Calculated properties

We ran RPBE ΔSCF on r2SCAN+rVV10 geometries on a surface Ti atom (bonded to 3 O, and to 2 Cl of the adsorbate; 1.0 Å above the adsorbate-free surface's top heavy atom) beside reacted Cl2 (split into 2 × Cl (on Ti)) on TiN(111) covered by 2/3 ML O + 1/3 ML OH, both on the N sites that continue the bulk lattice (adsorbed at a surface density of 1.08 × 10¹⁴ per cm²) (remark: its lab check passed, but had no case like this; an idealized termination; its calibration, in a metal, may not carry over; other products may be lower) and found that its Fermi-referenced Ti 2p3/2 XPS binding energy calibrated to a single measured peak is 455.93 eV.
When a surface Ti atom (bonded to H and 7 Si, and to C and Al of the adsorbate; 0.1 Å above the adsorbate-free surface's top heavy atom) beside reacted AlMe2Cl (inserted into a surface bond) on clean C54-TiSi2(001) slab (adsorbed at a surface density of 0.64 × 10¹⁴ per cm²) is calculated with RPBE ΔSCF on r2SCAN+rVV10 geometries (remark: its lab check passed, but had no case like this; the thin slab distorts; the surface is metastable, as it has a lower form; its calibration, in a metal, may not carry over; other products may be lower), the Fermi-referenced Ti 2p3/2 XPS binding energy calibrated to a single measured peak is 453.94 eV.
When a Ti atom (bonded to 5 N at 2.00 to 2.11 Å; in the electrode's outer plane) in a stack of TiN(001)/a-Al2O3/TiN(001) MIM structure is calculated with LAK ΔSCF on r2SCAN geometries (remark: atoms' shifts narrowly missed their lab check; one small model of the interface; the stack has a lower, rebuilt form), the XPS binding energy of Ti 2p3/2 with respect to the Fermi level, calibrated to a single experimental line is 455.09 eV and the Ti 2p core-level shift relative to the mean binding energy inside the electrode is 0.03 eV.
We ran r2SCAN ΔSCF on a Ti atom (bonded to 1 O at 2.05 Å and 5 N at 2.08 to 2.12 Å; bonded to the added O; 2.1 Å into the electrode from the electrode's outer plane) at O on N's site (in the electrode's outer plane) in a stack of TiN(001)/a-HfO2/TiN(001) MIM structure (remark: atoms' shifts narrowly missed their lab check; one small model of the interface; the stack has a lower, rebuilt form) and found that its XPS binding energy of Ti 2p3/2 with respect to the Fermi level, calibrated to a single experimental line is 455.20 eV and its Ti 2p core-electron binding energy (CEBE) minus its mean inside the electrode without the defect is 0.02 eV.
When a Ti atom (bonded to 4 Br, and to N of the surface) of intact adsorbed TiBr4 on NH2- and NH-covered beta-phase Si3N4(0001) (6.0 and 6.0 per nm², respectively) (adsorbed at a surface density of 0.67 × 10¹⁴ per cm²) is calculated with HSE06 ΔSCF on r2SCAN+rVV10 geometries (remark: its lab check passed, but had no case like this; its calibration, in a metal, may not carry over; less sure, as electrons probably drifted into a level that the hole pulls down; less sure for a transition metal in a compound), the E_B(Ti 2p3/2) (adsorbate-free surface E_vac = 0, calibrated to one experimental line) is 461.40 eV.
We ran LAK ΔSCF on r2SCAN geometries on a Ti atom (bonded to 1 O at 1.89 Å and 6 N at 2.05 to 2.34 Å; bonded to the added O; 2.1 Å into the electrode from the electrode's outer plane against the amorphous HfO2) at interstitial O (3.2 Å into the electrode from the electrode's outer plane against the amorphous HfO2) in a stack of a-HfO2/a-SiO2 capacitor with TiN(001) top and bottom electrodes and an extra 1.7 O atoms per nm² (remark: atoms' shifts narrowly missed their lab check; one small model of the interface) and found that its XPS binding energy of Ti 2p3/2 with respect to the Fermi level, calibrated to a single experimental line is 455.18 eV and its Ti 2p core-electron binding energy (CEBE) minus its mean inside the electrode without the defect is 0.18 eV.
We ran HSE06 ΔSCF on r2SCAN+rVV10 geometries on a surface Ti atom (bonded to 5 O, and to N of the adsorbate; 1.5 Å below the adsorbate-free surface's top heavy atom) beside intact adsorbed SiMe3(NMe2) on (001)-oriented anatase TiO2 after surface hydroxylation (4.7 × 10¹⁴ terminal OH groups/cm²) (adsorbed at a surface density of 0.78 × 10¹⁴ per cm²) (remark: its lab check passed, but had no case like this; the real surface's full reconstruction is left out; its calibration, in a metal, may not carry over; at best metastable, as a reacted form is lower; less sure for a transition metal in a compound) and found that its E_B(Ti 2p3/2) (adsorbate-free surface E_vac = 0, calibrated to one experimental line) is 463.60 eV.
When a Ti atom (bonded to 4 Cl, and to 3 O of the surface) of intact adsorbed TiCl4 on clean α-Al2O3(0001) surface (adsorbed at a surface density of 0.73 × 10¹⁴ per cm²) is calculated with r2SCAN ΔSCF on r2SCAN+rVV10 geometries (remark: its lab check passed, but had no case like this; partly dissociated, with a bond stretched by over 18%; its calibration, in a metal, may not carry over; less sure, as electrons probably drifted into a level that the hole pulls down; less sure for a transition metal in a compound), the E_B(Ti 2p3/2) (adsorbate-free surface E_vac = 0, calibrated to one experimental line) is 463.47 eV.